| Crystal | Symmetry | Case | Method | Result |
|---|---|---|---|---|
| SrZr2CN2 | R-3m | dilute Cu solute | DFT (r2SCAN) | heat of solution of Cu 2.32 eV; heat of solution of Cu at saturation 2.47 eV; change of volume by one atom of Cu 11.2 Å³; excess of the heat at saturation over that from the element 0.15 eV |
| B2 ZrCo | - | (210) surface | DFT (r2SCAN) | surface energy 2.28 J/m2 |
| ScMg2Rh2 | I4/mmm | - | DFT (r2SCAN) | formation energy -0.70 eV/atom |
| NaNbTe2 | R3m | - | hybrid DFT (HSE06) | theoretical least direct gap 1.19 eV; theoretical band gap with spin-orbit coupling 0.76 eV |
| KSr2Mg2S2F5 | I4/mmm | - | r²SCAN+rVV10 | net magnetic moment 0.00 μB/atom |
| In8AlAs9 | Cmc21 | - | hybrid DFT (HSE06) | theoretical band gap 0.71 eV |
| RbW30Mo12Bi4 | Fmmm | - | DFT (r2SCAN) | net magnetic moment 0.00 μB/atom |
| NaMg15Hf15MoB64 | P6/mmm | - | DFT (PBEsol) | net magnetic moment 0.00 μB/atom |
| Ca3N22 | Cmmm | - | DFT (r2SCAN) | volume 21.3 Å³/atom |
| Bi7Cu8Au(P2Se6)8 | C2 | - | HSE06+D3 | volume 23.2 Å³/atom |
| ordered Sr0.5Ca1.5NF | R-3m | (01-12) surface | DD-RSH-CAM, as a correction to r²SCAN | electron affinity by DD-RSH-CAM -0.07 eV; ionisation energy by DD-RSH-CAM at the most stable face 3.55 eV |
| Nb5Sb4 | I4/m | (110) surface | DFT (r2SCAN) | work function 4.18 eV |
| ordered YW0.5Mo0.5O3 | P2_1/c | - | r²SCAN+U | bulk modulus 187 GPa |
| Ag2HgSnSeS3 | Cm | - | hybrid DFT (HSE06) | theoretical least direct gap 0.80 eV; theoretical band gap with spin-orbit coupling 0.80 eV |
| CaZr2O5 | Cmcm | - | hybrid DFT (HSE06) | theoretical band gap 5.98 eV |
| Pb2ThO4 | I4/mmm | - | r²SCAN+U | formation energy -2.56 eV/atom |
| Ni16Ge15Te | Pm | - | DFT (r2SCAN) | formation energy -0.20 eV/atom |
| LiCo6Ge6 | P6/mmm | - | DFT (r2SCAN) | net magnetic moment 0.00 μB/atom |
| SnV2O7 | P2_1 | neutral Va_O | DFT (r2SCAN) | change of the net moment by a vacancy 2 μB |
| HfSnO3 | P2_1/c | - | hybrid DFT (HSE06) | theoretical band gap 2.94 eV |
| Co2Pd2Pt | Cmcm | - | DFT (r2SCAN) | formation energy -0.05 eV/atom |
| NbW2B | Cmcm | (010) surface | DFT (PBEsol) | surface energy 3.65 J/m2 |
| La12PuIr5O36 | P-1 | - | DFT (r2SCAN) | net magnetic moment 0.06 μB/atom |
| TlMgF3 | Pm-3m | - | DFT (r2SCAN) | net magnetic moment 0.00 μB/atom |